Task: estimate the DFT-PBEsol result for the (11-20) face of C2 Hf2 N1 Zr1 (space group P3m1) (thickness t = 9.8 Å).
Answer: density of states within about 0.2 eV of the Fermi energy 0.317 states/eV per atom

Q: What does DFT-r2SCAN give for the (10-10) face of Cu3 Si2 Sr1 (space group P63/mmc) (thickness t = 7.0 Å)?
A: The density of states within about 0.2 eV of the Fermi energy is 0.421 states/eV per atom.

Q: What does DFT-PBEsol give for a (100) film of LaCoPO (about 10 Å thick)?
A: The density of states within about 0.2 eV of the Fermi energy is 0.298 states/eV per atom and the largest on-site spin moment is 0.000 μB.

Q: What does DFT-PBEsol give for the (11-20) face of P1 Pt1 Y1 (space group P-6m2) (thickness t = 8.2 Å)?
A: The density of states within about 0.2 eV of the Fermi energy is 0.384 states/eV per atom.

Q: What does DFT-HSE06 give for a (100) film of BaNi2Si (about 10 Å thick, with Sr for the outermost Ba)?
A: The density of states within about 0.2 eV of the Fermi energy is 0.323 states/eV per atom.

Task: estimate the r2SCAN+SOC result for the (1 1 0) face of Bi1 Sn4 Te5 (space group I4/m) (thickness t = 7.0 Å).
Answer: density of states within about 0.2 eV of the Fermi energy 0.207 states/eV per atom

Q: What does DFT-r2SCAN give for a thin film exposing the (111) face of Br6 Fr2 W1 (roughly 12 angstroms thick, using the ordered phase's crystallographic axes, outermost bromine atoms replaced by chlorine)?
A: The density of states within about 0.2 eV of the Fermi energy is 1.524 states/eV per atom.

Q: What does DFT-PBEsol give for the (0 0 1) face of Al2 Au8 Zn1 (space group P-1) (thickness t = 13.2 Å)?
A: The density of states within about 0.2 eV of the Fermi energy is 0.333 states/eV per atom.